First-principles data

Al<sub>3</sub>AgNiPt (space group P3m1), (11-20) slab, 8.6 Å film by EV93 → work function 3.95 eV
Pd<sub>2</sub>Ca<sub>2</sub>Sr (space group P4/mbm), (100) slab, 3.9 Å film by r²SCAN → work function 2.45 eV